DFT results

HfS2 (hafnium disulfide), two-dimensional (2D) nanosheet / DFT (PBEsol) / ionization potential: 6.37 eV
Ag2BaSSe3Ti (space group Cm) / DFT (r2SCAN) / E_form: -1.16 eV/atom